First-principles data

We ran r²SCAN on the LaIrPO(1 0 1) surface (P4/nmm, No. 129) and found that its electron work function is 4.07 eV.

When Ag2SbSe3 (C2/m) is calculated with r2SCAN+rVV10, the ρ is 5.69 g/cm^3, the energy above the convex hull of competing phases is 151 meV per atom and the cohesive energy (E_coh) is 2.91 eV atom⁻¹.

When CsAcNb2O7 (P4/mmm) is calculated with HSE, the atomic volume is 16.0 Å³ per atom.

When double perovskite barium magnesium tungstate is calculated with r2SCAN+rVV10, the maximum acousto-optic figure of merit M_2 for longitudinal waves is 0.42 10⁻¹⁵ s³/kg, the maximum n⁷p²/(ρv) for Brillouin scattering is 27.0 10⁻⁹ m² s/kg, the pressure derivative of the average refractive index (dn/dP) is 2.19 10⁻³ per GPa and the max. stress optical coefficient (SOC) is 1.31 per TPa.

When Pd7Au (Fm-3m, No. 225) is calculated with r²SCAN, the ρ is 12.79 g/cm^3, the energy above the convex hull of competing phases is 5 meV per atom, the cohesive energy (E_coh) is 4.04 eV atom⁻¹ and the density of states at the Fermi energy is 1.23 per eV per atom.

When Li6TlPb3 (P21/m) is calculated with r2SCAN, from the Fermi surface, the average unscreened plasma frequency is 3.53 eV.

We ran r2SCAN+U on NiV2O4(SeO3)2 (P-1) (gap: own, wavelength: 496, thickness: 200) and found that its computed absorption onset relative to the band gap is 0.19 eV, its computed Kane energy E_P of the lowest direct interband transition is 0.03 eV, its refractive index at 496 nm is 3.11 and its refractive-index anisotropy at 496 nm is 1.225.

When Pd3Ge4 (R-3m, No. 166) is calculated with r2SCAN with the coupling to phonons, the Sommerfeld constant from r2SCAN with any spin-orbit coupling correction included is 13.35 mJ/(mol K²).

We ran r²SCAN on Y3ThMn4Si4 (P4mm) and found that its maximum local magnetic moment is 3.60 Bohr magnetons, its magnetic polarization J is 0.00 T, its absolute spin polarisation at the Fermi level is 0.00 % and its FM stabilisation energy against the most favourable competing order is -151 meV per magnetic atom.

We ran r2SCAN+DMFT at 600 K with a fixed double counting on Fe3GaSi2 (P-3m1, No. 164) (double counting: fixed, bands: r2scan, kelvin: 600) (remark: with mostly assumed scattering) and found that its κ_e(600 K) from paramagnetic DMFT is 41.3 W/(m K).

We ran r²SCAN on Na8Si7O18 (R-3m, No. 166) and found that its compression modulus is 131 GPa.

When AgIn5Se8 (P-42m) is calculated with Boltzmann equation in r2SCAN+rVV10, the off-diagonal share of the lattice thermal conductivity at 300 K from r2SCAN Boltzmann transport is 6.27 %, the lattice thermal conductivity anisotropy κ_max/κ_min at 300 K (dispersion-corrected r2SCAN) is 2.6, the lowest directional κ_L at 300 K (r2SCAN+vdW) is 0.90 W/(m K), the mean relative phonon linewidth at 300 K (dispersion-corrected r2SCAN) is 2.0 % and the isotropic average of the lattice thermal conductivity tensor at 300 K (Boltzmann transport, r2SCAN meta-GGA) is 1.86 W/(m K).

When ordered HgSe0.8S0.2 (R3m, No. 160) is calculated with r2SCAN+rVV10, the compression modulus is 55 GPa.

We ran HSE on chalcopyrite lithium aluminum telluride and found that its lattice contribution to the a-axis thermal conductivity at 300 K (HSE06 + BTE) is 6.61 W/(m K), its lattice thermal conductivity along the b axis at 300 K from the Boltzmann transport equation with HSE06 is 6.61 W/(m K), its κ_L,c (300 K, BTE, HSE06) is 8.74 W/(m K), its MFP below which phonons contribute 50% of κ_lat at 300 K (HSE06, BTE) is 137.0 nm, its average lattice thermal conductivity without isotope scattering at 300 K from the Boltzmann transport equation using HSE06 is 7.60 W/(m K) and its τ_4ph⁻¹/τ_tot⁻¹ for heat-carrying phonons at T = 300 K (HSE06, Boltzmann equation) is 15.2 %.

We ran r²SCAN on MgCdSi2As4 (I-4) and found that its ρ is 4.33 g/cm^3, its energy above the convex hull of competing phases is -2 meV per atom and its cohesive energy (E_coh) is 3.26 eV atom⁻¹.

When the diniobium carbide(2 1 1) surface (Pnma, No. 62) is calculated with r²SCAN, the electron work function is 4.31 eV.

We ran r2SCAN, for the best-conducting or the mean polarisation on Sc3Zr2N4 (P-3m1, No. 164) (remark: above a zero of ε1 at 0.42 eV that is too damped to count) and found that its energy ħω_pl of the lowest plasma resonance (highest-conductivity or mean polarisation) is 14.23 eV.

When Cd3Se2S (Cmc21) is calculated with r2SCAN+rVV10, the ρ is 5.36 g/cm^3, the energy above the convex hull of competing phases is 2 meV per atom and the cohesive energy (E_coh) is 2.82 eV atom⁻¹.

We ran derived from AMSET without the carriers' screening of phonons (r2SCAN's bands fitted to HSE06's, with spin-orbit coupling), and from the phonons' Boltzmann equation (r2SCAN) on stannite copper zinc germanium sulfide and found that its dimensionless figure of merit at 600 K, optimised over electron concentration, with the phonon thermal conductivity scaled from 300 K is 0.117.

When ZrTa2N4 (C2/m, No. 12) is calculated with the RPA on formation and cohesion (on r2SCAN's orbitals), the cohesive energy in the random-phase approximation is 7.15 eV atom⁻¹.

We ran r²SCAN on the (121) surface of BaAu4Al4 (I4/m) and found that its electron work function is 3.85 eV.

When HfSnO4 (P2/c, No. 13) is calculated with r²SCAN, the highest Γ-point phonon frequency without LO–TO splitting is 761 cm-1, the Raman scattering efficiency of the strongest peak in the 120–400 cm⁻¹ range is 39.7 10⁻⁹ per cm and steradian, the area of the dominant Raman band in the 120–400 cm⁻¹ window normalised to the whole-spectrum area is 11 % and the total Raman scattering efficiency in the 120–400 cm⁻¹ range (excluding LO modes) is 113.3 10⁻⁹ per cm and steradian.

We ran r²SCAN on Mn3PdN antiperovskite and found that its magnetic moment is 0.00 μB per atom.

When GdRu3B2 (P6/mmm, No. 191) is calculated with LDA, the TD-DFT reflectivity R at λ = 58.4 nm is 16.3 %, the TD-DFT reflectivity R at λ = 30.4 nm is 1.04 %, the TD-DFT optical penetration depth δ_p at λ = 58.4 nm is 6.2 nm and the TD-DFT optical penetration depth δ_p at λ = 30.4 nm is 18.8 nm.

When CaIrSi3 (I4mm, No. 107) is calculated with Eliashberg theory (on r2SCAN's linear response, with PBEsol's spin-orbit correction), the coherence length ξ of the defect-free superconductor from r2SCAN, with any correction for spin-orbit interaction is 129 nm, the electron–phonon coupling constant times mean square phonon energy (r2SCAN, including any spin–orbit correction) is 419 meV² and the logarithmic moment ω_log of the Eliashberg spectral function at the r2SCAN level, after any spin-orbit correction is 20.0 meV.

When ditantalum silicide (I4/mcm, No. 140) is calculated with the Boltzmann equation for a metal (on r2SCAN's electron-phonon coupling, with PBEsol's spin-orbit correction), the electron mean free path at 300 K is 6.6 nm, the electron-phonon resistivity ρ_e-ph at T = 300 K is 39.43 micro-ohm cm, the line resistivity at 8 nm linewidth and 300 K (square cross-section, r2SCAN with any spin-orbit coupling correction) is 46.6 micro-ohm cm, the r2SCAN Drude scattering time τ of electrons at 300 K, including any SOC correction is 14.5 fs, the ρ_max/ρ_min over directions (r2SCAN, SOC-corrected where applicable) is 1.52 and the phonon-limited resistivity at 300 K along the most conductive direction (r2SCAN, with any spin-orbit correction) is 30.48 micro-ohm cm. Experiment gives it a resistivity of 124 μΩ cm (293 K).

When hydrazine bisborane (Pc, No. 7) is calculated with r²SCAN, the magnetic moment is 0.00 μB per atom.

We ran Boltzmann equation in r2SCAN, with P's mass set to 50.9 on Zn2PN3 (Cmc21) (temperature: 300, mass of: P, mass: 50.9) and found that its relative coherence contribution to the lattice thermal conductivity at 300 K (BTE, r2SCAN, one element's mass changed) is 0.63 %, its relative weight of four-phonon processes in the scattering of heat-conducting phonons at 300 K after changing the mass of one atomic species (r2SCAN Boltzmann transport) is 4.3 %, its Λ_50 at 300 K (phonon BTE, r2SCAN, mass of one element changed) is 299.8 nm, its lattice thermal conductivity along the a axis at 300 K from the Boltzmann transport equation in r2SCAN with the atomic mass of one element changed is 29.89 W/(m K), its b-direction κ_ph at 300 K from the Peierls–Boltzmann equation at the r²SCAN level, with one element assigned a different atomic mass is 27.60 W/(m K) and its c-axis lattice thermal conductivity at 300 K from the Boltzmann transport equation in r2SCAN with the atomic mass of one element altered is 33.18 W/(m K).

We ran r2SCAN+rVV10 on LiLaCl4 (I41/a, No. 88) (temperature: 300) and found that its lattice thermal conductivity along the most conductive direction at 300 K (BTE, r2SCAN) is 1.72 W/(m K), its mean κ_lat at 300 K with no phonon–isotope scattering (r2SCAN phonon BTE) is 1.49 W/(m K), its proportion of heat-carrying phonon scattering due to four-phonon interactions in an r2SCAN BTE calculation at 300 K is 14.0 %, its phonon mean free path at which the normalized cumulative κ_L reaches 0.5 (BTE with r2SCAN, T = 300 K) is 24.2 nm, its κ_ph,a (300 K, r2SCAN BTE) is 1.37 W/(m K) and its κ_lat,b (300 K, BTE, r2SCAN) is 1.37 W/(m K).

We ran r²SCAN on KTaWO6 (Ima2, No. 46) and found that its shear modulus G is 54 GPa and its Young's modulus E is 135 GPa.

When Ti5CN4 (C2/m, No. 12) is calculated with r²SCAN, the magnetic moment is 0.00 μB per atom.

When Tm2Ta3Si4 (P21/c, No. 14) is calculated with r2SCAN, from the optical spectrum, the intraband plasma energy ħω_p is 2.66 eV.